According to r2SCAN+rVV10, Cs<sub>2</sub>RbYBr<sub>6</sub> (P2<sub>1</sub>/c) has a calculated bandgap energy of 5.0 eV. At the DFT (r2SCAN) level, Si<sub>3</sub>H<sub>3</sub>OBr<sub>7</sub>·2H<sub>2</sub>O (P1) shows a calculated bandgap energy of 4.8 eV. At the DFT (PBEsol) level, MgNiH<sub>3</sub> (Pm-3m) shows a calculated bandgap energy of 0.0 eV. According to evGW0, RbBa<sub>2</sub>Nb<sub>3</sub>O<sub>10</sub> (P1) has a calculated bandgap energy of 3.8 eV. At the r2SCAN+rVV10 level, Li<sub>4</sub>La<sub>3</sub>Ge<sub>4</sub> (Immm) shows a calculated bandgap energy of 0.0 eV. According to hybrid DFT (HSE06), HgF<sub>2</sub> (Pnma) has a calculated bandgap energy of 2.4 eV. According to hybrid DFT (HSE06), K2AgP (Cmcm) has a calculated bandgap energy of 1.8 eV. At the DFT (r2SCAN) level, Pd<sub>3</sub>Sb (P6<sub>3</sub>/m) shows a calculated bandgap energy of 0.0 eV. According to DFT (r2SCAN), MgAgSn (F-43m) has a calculated bandgap energy of 0.0 eV. At the hybrid DFT (HSE06) level, BaSrSbI (R3m) shows a calculated bandgap energy of 1.7 eV. At the vdW-DF3-opt2 level, LiDyS<sub>2</sub> (R-3m) (remark: 4f levels left out) shows a calculated bandgap energy of 1.8 eV. According to r2SCAN+rVV10, Na<sub>2</sub>ZnCl<sub>4</sub> (I-42m) has a calculated bandgap energy of 5.1 eV. According to hybrid DFT (HSE06), PbThO<sub>3</sub> (P2<sub>1</sub>/m) has a calculated bandgap energy of 3.7 eV. At the DFT (r2SCAN) level, ZrPdAl (P-62m) shows a calculated bandgap energy of 0.0 eV. According to vdW-DF3-opt2, Li<sub>3</sub>ScTiS<sub>5</sub> (Cm) has a calculated bandgap energy of 0.4 eV. At the hybrid DFT (HSE06) level, Ra<sub>3</sub>SrTh<sub>2</sub>O<sub>8</sub> (Cm) shows a calculated bandgap energy of 4.2 eV. According to DFT (r2SCAN), HfTaFe<sub>3</sub>Be (P-3m1) has a calculated bandgap energy of 0.0 eV. At the DFT (r2SCAN) level, FeNiB<sub>2</sub> (Amm2) shows a calculated bandgap energy of 0.0 eV. According to hybrid DFT (HSE06), KPbF<sub>3</sub> (Cmcm) has a calculated bandgap energy of 4.7 eV. According to DFT (PBE), vacancy-ordered double perovskite K<sub>2</sub>SeBr<sub>6</sub> has a calculated bandgap energy of 1.7 eV. At the hybrid DFT (HSE06) level, CaLu<sub>2</sub>HfO<sub>6</sub> (P-1) shows a calculated bandgap energy of 6.5 eV. At the hybrid DFT (HSE06) level, RbAuO (I4/mmm) shows a calculated bandgap energy of 2.7 eV. At the hybrid DFT (HSE06) level, CsZn4P3 (R-3m) shows a calculated bandgap energy of 1.0 eV. According to hybrid DFT (HSE06), MgCdSn (F-43m) has a calculated bandgap energy of 0.0 eV. At the hybrid DFT (HSE06) level, TaI<sub>4</sub>Br (P-1) shows a calculated bandgap energy of 1.7 eV. At the r2SCAN+rVV10 level, TlTaSe<sub>2</sub> (P-6m2) shows a calculated bandgap energy of 0.0 eV. At the DFT (r2SCAN) level, Li4Mn2AgAs3 (Pmm2) shows a calculated bandgap energy of 0.4 eV. At the r2SCAN+rVV10 level, Tl<sub>2</sub>AgBSe<sub>4</sub> (P-1) shows a calculated bandgap energy of 0.6 eV. At the hybrid DFT (HSE06) level, AsS<sub>3</sub> (C2) shows a calculated bandgap energy of 2.9 eV. According to r2SCANh, NaZnN (Cmme) has a calculated bandgap energy of 2.0 eV. According to hybrid DFT (HSE06), CsNaS (P4/nmm) has a calculated bandgap energy of 3.6 eV. According to hybrid DFT (HSE06), Ba<sub>2</sub>LaTaO<sub>6</sub> (Fm-3m) has a calculated bandgap energy of 5.0 eV.